Computed values

r²SCAN run on TiPdSi2 (space group Pmn21) finished: formation energy per atom = -0.51 eV per atom